First-principles data

crystal & case & theory & remark & intrinsic switching field from the maximum slope of the energy path, forward [MV/cm] & intrinsic switching field from the maximum slope of the energy path, backward [MV/cm] \\
\hline
Y-doped wurtzite Al$_{0.75}$Sc$_{0.25}$N with Y on 8.33% of cation sites & (0001) layer under equibiaxial strain of 0%, one Al$_{32}$Sc$_{12}$Y$_4$N$_{48}$ special quasi-random cell, domain-wall-free polarity inversion through the h-BN-like layered structure & PBEsol & the same calculation in r2SCAN+rVV10 missed its lab check; real films switch at far lower fields & 22.0 & 20.8 \\
Yb-doped wurtzite AlN with Yb on 16.7% of cation sites & zero stress, single Al$_{40}$Yb$_8$N$_{48}$ SQS, homogeneous polarization switching via the nonpolar h-BN-like phase & r2SCAN+rVV10 & this method missed its lab check; real films switch at far lower fields & 25.9 & 25.6 \\
polar orthorhombic (Pca21) ZrO2 with Ge on 6.25% of the cation sites & (111) film at 0% biaxial strain, one quasi-random Zr30Ge2O64 cell, uniform polarization reversal with oxygen crossing the cation planes, through Pbcm & r2SCAN & the same calculation in r2SCAN+rVV10 missed its lab check; real films switch at far lower fields & 17.3 & 19.1 \\
polar orthorhombic (Pca21) ZrO$_2$ with Ce on 18.8% of the cation sites & fully relaxed, one Zr$_{26}$Ce$_6$O$_{64}$ SQS, uniform shift-across (SA) switching path through Pbcm, O passing through the cation planes & r2SCAN+rVV10 & this method missed its lab check; real films switch at far lower fields & 11.8 & 11.5 \\
polar orthorhombic Hf$_{0.5}$Zr$_{0.5}$O$_2$ containing Ge on 3.12% of cation sites and uncompensated V_O on 1.56% of O sites & fully relaxed, one Zr$_{16}$Hf$_{15}$GeO$_{63}$ SQS, uniform shift-across (SA) switching path through Pbcm, O passing through the cation planes & PBEsol & the same calculation in r2SCAN+rVV10 missed its lab check; real films switch at far lower fields & 15.7 & 16.2 \\
wurtzite AlN with Sc on 16.7% of the cation sites, with the dopants filling adjacent basal planes in turn & stress-free, Al40Sc8N48 cell, uniform polarization reversal through the layered hexagonal structure & LDA & the same calculation in r2SCAN+rVV10 missed its lab check; real films switch at far lower fields & 20.3 & 20.3 \\
polar orthorhombic (Pca21) HfO$_2$ with Te on 3.12% of the cation sites & zero stress, single Hf$_{31}$TeO$_{64}$ SQS cell, homogeneous polarization switching with polar and spacer layers interchanged & r2SCAN+rVV10 & this method missed its lab check; real films switch at far lower fields & 16.9 & 16.6 \\
wurtzite GaN with Mg on 33.3% of the cation sites and Ta on 16.7% of the cation sites & stress-free, one quasi-random Ga24Mg16Ta8N48 cell, uniform polarization reversal through the layered hexagonal structure & PBEsol & the same calculation in r2SCAN+rVV10 missed its lab check; real films switch at far lower fields & 10.6 & 13.3 \\